A vacancy of Zn in InGaZnO4 (space group P2/m) (Ga and Zn ordered in rows, charge -1, spin 1/2, about Cs symmetry, nucleus: Ga with 5 O at 1.85 to 2.18 Å, 4.46 Å from the atom with the most spin, mean of 2 alike) was studied in DD-PBE0 on HSE06 geometries (remark: this charge is never the stable one; the isotropic part lacks core polarization), where its isotropic hf interaction constant a of ⁶⁹Ga equals -6.28 MHz and its b(⁶⁹Ga) (axial hf term, A∥ = a + 2b) equals 0.40 MHz. Within r2SCAN on HSE06 geometries, interstitial Sc (Sc_i) in diamond cubic Si (space group Fd-3m) (charge 0, spin 3/2, about Td symmetry, nucleus: Si with 4 Si at 2.34 to 2.45 Å and 1 Sc at 2.79 Å, 2.79 Å from the atom with the most spin, mean of 6 alike) (remark: the ground state is unsure; sensitive to the k-mesh; the isotropic part lacks core polarization) is found to have an isotropic hyperfine constant a(²⁹Si) of -0.32 MHz and an A_dip(²⁹Si) (A∥ = A_iso + 2A_dip) of -2.65 MHz. Within ωB97M(2) with measured sublimation enthalpies and rev-vdW-DF2's formation energy of the solid, the reaction TiCl4(g) + 9/2 SiH3Cl(g) → TiSi(s) + 3/2 SiHCl3(g) + 2 SiCl2(g) + 6 H2(g) (remark: the same calculation in ωB97M-V missed its lab check) is found to have a ΔH_rxn(298 K) of 2.06 eV. Sn solute at the CSL-matched Cu(111)‖Ru(0001) interface (area per solute 0.72 nm², surface cell ratio 13:12, relative rotation 16.1°, residual Ru strain -2.7% / -2.7%) was studied in r2SCAN meta-GGA (remark: not checked against measurements; an idealized interface, with no sites tried inside the Ru; the conductor would break within itself first), where its free-surface segregation energy in copper, solute on the Cu fracture surface, referenced to a bulk substitutional site (negative if bound) equals -1.51 eV. Within RPBE ΔSCF on r2SCAN+rVV10 geometries, a surface N atom (bonded to 5 Ti, and to W of the adsorbate; level with the adsorbate-free surface's top heavy atom) beside intact adsorbed WF6 on clean TiN(100) surface (at a coverage of 0.86/nm²) (remark: its lab check passed, but had no case like this) is found to have a N 1s BE (vs. EF, one-point calibration to experiment) of 397.51 eV and a XPS chemical shift of N 1s from the substrate component of 0.29 eV. MoH2Cp2 adsorbed on Si-terminated Mo5Si3(110) was studied in detailed balance with unit sticking on r2SCAN+rVV10//rev-vdW-DF2 (remark: the same calculation in rev-vdW-DF2 missed its lab check on binding energies), where its desorption rate constant at 200 °C, log10(k/s⁻¹) equals 0.3, its desorption rate constant at 300 °C, log10(k/s⁻¹) equals 3.3 and its desorption rate constant at 400 °C, log10(k/s⁻¹) equals 5.4. Within dielectric-dependent range-separated hybrid r2SCAN, an adatom of H on free-standing monolayer 1T-PtS2 is found to have a highest thermodynamically stable charge state of 1 e and a lowest accessible stable charge state q of -1 e. Within r2SCAN+rVV10, polar orthorhombic (Pca21) Hf0.5Zr0.5O2 with Sc on 6.25% of the cation sites and compensating vacancies on 1.56% of the O sites ((001) film at +3% biaxial strain, one quasi-random Hf15Zr15Sc2O63 cell, uniform polarization reversal through the tetragonal structure) (remark: not checked against measurements; the tetragonal structure is no minimum here, so the path may pass by others) is found to have a reaction energy of polarization switching, E_final − E_initial, without dopant rearrangement of 7.0 meV per formula unit and a ½ΔP on switching, c-axis component of 38.5 μC cm⁻². Within r2SCAN+rVV10, an unsupported (111) nanosheet comprising 5 cationic layers of m-HfO2 (P21/c) (after adsorption of 4 H2O per 49 Å² on each of the two surfaces) (remark: not checked against measurements) is found to have an effective coordination number (ECoN) of cation layer 1, counted from the surface (average of the two surfaces) of 6.7, an effective coordination number (ECoN) of cation layer 2, counted from the surface (average of the two surfaces) of 6.7 and an effective coordination number (ECoN) of cation layer 3, counted from the surface (average of the two surfaces) of 6.7. Within r2SCAN+rVV10 on rev-vdW-DF2 geometries, an ordered monolayer of the thiol C6HF5S (R-SH → RS* + H*, R = pentafluorophenyl, H* on a surface anion) on α-Al2O3 (surface orientation (0001), no adsorbates) (remark: not checked against measurements; a small difference, which magnifies errors) is found to have a reaction energy per additional molecule as coverage goes from 2.56 to 3.41 nm⁻² (negative if favourable) of -1.5 eV. 1T-PtS2 monolayer, free-standing, with one top-side S point vacancy and one Ru atom (where the adatom comes to rest from above, 2D periodic sheet model with 47 atoms) was studied in HSE06+rVV10 on r2SCAN+rVV10 geometries, where its ε_HOMO relative to E_vac on the atom's side equals -6.56 eV and its LUMO energy relative to the vacuum level on the atom's side equals -4.24 eV. Within HSE06 band edges on the r2SCAN+rVV10 line-up, a short-circuited Ag(001)/PbZr0.5Ti0.5O3(001)/Ag(001) capacitor with a tetragonal P4mm film (17 cation planes thick, ending in (Zr,Ti)O2, ordered alloy, fcc Ag strained to fit the film, abrupt single-domain model) (remark: this method missed its lab check; sensitive to the k-mesh; a band edge is near the Fermi level in r2SCAN+rVV10, so carriers may spill into the film) is found to have a conduction-band offset from the electrode Fermi level (P away from the interface) of 2.10 eV, an electron Schottky barrier height with polarization pointing toward the interface of 0.51 eV, a hole barrier height for polarization directed away from the interface of 1.45 eV and a hole barrier height for polarization directed toward the interface of 3.04 eV. adsorption system of HCOOH on hydroxylated Y2O3(111) (bixbyite), 3.1 bridging OH nm^-2 (not dissociated, surface concentration 0.52E14 cm-2) was studied in HSE06-D3//r2SCAN+rVV10 (remark: not checked against measurements; at best metastable, as a reacted form is lower in r2SCAN+rVV10), where its E_slab+ads − E_slab − E_ads,free equals -1.53 eV. Ge at the Σ13 (431)[-111] STGB in bcc Mo (most stable interstitial segregation site, A = 1.01 nm² per solute atom) was studied in r2SCAN meta-GGA (remark: this method missed its lab check), where its segregation energy from substitutional solution in bulk molybdenum (negative when the solute is bound) equals 0.63 eV. Within HSE06 hybrid DFT, a vacancy of N in Si2N2O (space group Cmc21) (net spin 0 μB at charge +3 and 1 μB at charge +2) (remark: the same atoms are lower as another defect; one charge is never the lowest (negative U)) is found to have a ΔQ (+3/+2) of 5.93 amu^½ Å and a ΔR_max between charge states +3 and +2 of 0.83 angstrom. wurtzite AlN with 4.17% Ca and 4.17% Sn on the cation sublattice (fully relaxed, single Al44Ca2Sn2N48 SQS) was studied in DFT-LDA, where its low-frequency dielectric constant for E ⊥ c, clamped cell equals 8.45 and its low-frequency dielectric constant for E ∥ c, clamped cell equals 10.12. A Ga vacancy defect (Vac_Ga) in monoclinic Ga2O3 (Ga sublattice position coordinated by 4 O atoms, mean separation 1.84 Å, total spin magnetization 1 μB (charge state -2), 0 μB (charge state -3), metastable state of the -3 defect) was studied in HISS (remark: one charge is never the lowest (negative U); an unsure charge correction; this method missed its lab check), where its (−2/−3) level relative to the valence band maximum equals 3.04 eV and its (−2/−3) level's depth below the conduction band minimum equals 2.35 eV. the reaction HI* → H* + I* on Ru(0001) precovered with 5.9 I per nm² (1.02 nm² cell) was studied in r2SCAN+rVV10//rev-vdW-DF2 (remark: the same calculation in rev-vdW-DF2 missed its lab check on clean surfaces' barriers; any barrier to entering the layer is left out; the saddle is mainly another motion than the bond's breaking), where its apparent activation barrier, referenced to the gas-phase reactant equals -0.70 eV. Zn-doped Pd(100) (one substitutional Zn in the topmost layer) was studied in rev-vdW-DF2, where its height of Zn relative to the top atomic plane of the clean surface equals -0.08 angstrom, its Zn offset from the lattice site equals 0.08 angstrom, its shortest Zn–Pd distance equals 2.67 angstrom, its net Bader charge of Zn equals 0.44 e and its largest shift in a host atom's position equals 0.03 angstrom. Within DFT-LDA, polar Pca2₁ HfO2 containing Al on 6.25% of cation sites together with compensating O-site vacancies on 1.56% of O sites (biaxially strained (-1%) (001) film, single Hf30Al2O63 SQS, coherent polarization reversal by exchange of the polar and nonpolar spacer layers) (remark: the same calculation in r2SCAN+rVV10 missed its lab check; real films switch at far lower fields) is found to have an intrinsic Ec from the steepest slope of the path (forward) of 10.7 MV/cm and an Ec,int from the path's maximum slope, backward direction of 8.5 MV/cm. An O atom (bonded to 4 Zn at 1.96 to 2.05 Å) in amorphous InGaZnO_x (In/Ga/Zn molar ratio 1/1/4) (melt-quench model no. 3, without defects) was studied in LAK on r2SCAN geometries (remark: such values missed their lab check; a learned potential made the glass), where its ¹⁷O quadrupolar coupling constant C_Q equals 3.94 MHz. the second transition state in the aqueous cleavage of the Si-N bond of Si(OH)3-NHSi(OH)3 (a cluster model of silicon nitride) by F⁻ (3 further explicit waters, etchant at 1 mol/L, associative path; at this point: H transfer) was studied in ωB97M-V/SMD//B3LYP-D4, where its Si-N WBO (bond to leaving group) equals 0.49, its central Si atomic charge (IAO) equals 1.88 e and its intrinsic atomic orbital (IAO) charge of the departing nitrogen equals -1.09 e. Within DFT (PBEsol), Pca2_1 ZrO2:Ge (6.25% of cation sites) with the dopants placed in successive adjacent cation planes perpendicular to the polar phase's c axis (fully relaxed Zr30Ge2O64 supercell) (remark: not checked against measurements) is found to have an ε∞ (mean) of 5.46. The vacancy–H complex (Vac_O–H_i) in monoclinic ZrO2 (space group P21/c) (C1-symmetric defect at the 3-fold O site, q = 0) was studied in HSE06 at r2SCAN's lattice (remark: the H fills the vacancy), where its interatomic distance d_H–Zr from the defect H, averaged over 3 adjacent Zr atoms equals 2.143 angstrom. RuO4 adsorbed on a full inhibitor layer of 1,3-dimethylimidazol-2-ylidene (bound by IMe → C5H7N2* + ½ H2; 3.4 per nm²) on pristine Cu(111) (A = 1.48 nm² per cell) was studied in transition-state theory on optB88-vdW//r2SCAN+rVV10 (remark: not checked against measurements; the inhibitors move aside, over an unknown barrier; with estimated vibrations), where its Arrhenius Ea for molecular desorption at 250 °C equals 2.61 eV, its log10 of the molecular desorption rate constant in s⁻¹ at 150 °C equals -14.1, its log10 of the molecular desorption rate constant in s⁻¹ at 250 °C equals -8.1 and its log10 of the molecular desorption rate constant in s⁻¹ at 350 °C equals -4.1. The reaction Na-O + H2O → Na-OH + H-O of one molecule with one Na-O bond in amorphous Na2Si2O5 (at one 2.48 Å bond picked for a low transition state, with the attacked Na bonded to 4 O, and the leaving O to 1 Si and 3 Na at angles of 96°, 120° and 121° to the bond, with the molecule beside it, before it reacts) was studied in r2SCAN+rVV10 (remark: a learned potential made the glass; other bonds change too), where its Bader charge on the attacked Na atom equals 0.89 e, its Bader charge of the leaving oxygen equals -1.60 e, its Bader charge of the molecule-derived O equals -1.38 e and its Bader charge on the transferred H atom equals 0.66 e. An ordered monolayer of the aminosilane C12H29NSi (O-H* + R-SiMe2(NMe2) → O-SiMe2R* + HNMe2, R = octyl) on α-quartz SiO2(0001) slab with a geminal hydroxyl coverage of 9.7 OH/nm² (packing density 2.44 molecules/nm², 2 per supercell) was studied in rev-vdW-DF2 (remark: this kind of calculation missed its lab check; such tilts were far too large), where its average tail tilt angle from the surface normal equals 61.5 degrees. one Pd atom on free-standing monolayer 1T-SnS2 with one S vacancy in the upper face (where it lands from above) was studied in r2SCAN+rVV10, where its net Bader charge of Pd equals -0.38 e, its site-projected moment of Pd (Hirshfeld scheme) equals 0.00 μB, its total magnetic moment equals 0 μB and its nearest-neighbor Pd–Sn distance equals 2.61 angstrom. Al on Si's site in HfSiO4 (space group I41/amd) (charge +1, spin 1, about C2 symmetry, nucleus: O with 1 Si at 1.63 Å and 2 Hf at 2.11 to 2.32 Å, 2.75 Å from the atom with the most spin, mean of 2 alike) was studied in DD-PBE0 on HSE06 geometries (remark: a lower, rearranged state exists), where its isotropic ¹⁷O hyperfine constant A_iso equals -2.75 MHz, its ¹⁷O axial hyperfine parameter b with A∥ = a + 2b equals -3.06 MHz, its e²qQ/h for ¹⁷O equals 3.09 MHz and its ∫(ρ↑ − ρ↓) dV over the atom's Voronoi cell equals 0.033 electrons. Within PBE0-D3(BJ)/SMD//B3LYP-D4 with 12 explicit outer waters, the 2-electron reduction of aqueous [PtCl3(OH)2(H2O)]⁻ to [PtCl3(H2O)]⁻ with uptake of 2 H⁺ and loss of 2 H2O (remark: the method's mean absolute error on like measurements is 0.19 V; a species may have a lower form) is found to have a standard reduction potential E° versus the standard hydrogen electrode of 1.18 V. Within HSE06 on r2SCAN geometries, R3m InGaZnO4 with 2.78% of the O atoms replaced by Se (1.4×10²¹ cm⁻³) (crystal with Ga and Zn in separate layers, periodic array of neutral dopants, site beside 1 Ga and 3 Zn, at the undoped r2SCAN lattice, site symmetry m, no spin-orbit coupling) (remark: not checked against measurements; another form is close in energy, and other methods may prefer it; the valence band edge is ill-defined) is found to have a calculated mean energy of the Se p level in the gap (above the valence band edge) of 0.64 eV, a calculated bottom of the Se p level in the gap (above the valence band edge) of 0.53 eV, a calculated top of the Se p level in the gap (above the valence band edge) of 0.76 eV, an occupation of the in-gap Se p state of 100 % and a share on Se of the Se p level in the gap of 37 %. antipolar orthorhombic (Pbca) ZrO2 with Mg on 3.12% of the cation sites and compensating vacancies on 1.56% of the O sites (clamped to the polar phase's (111) plane at -1% biaxial strain, in its own lowest orientation, one quasi-random Zr31MgO63 cell) was studied in r2SCAN+rVV10, where its cell volume normalised by the number of cation sites equals 33.41 Å^3 and its σ∥ (mean in-plane stress, tensile positive) equals -2.4 GPa.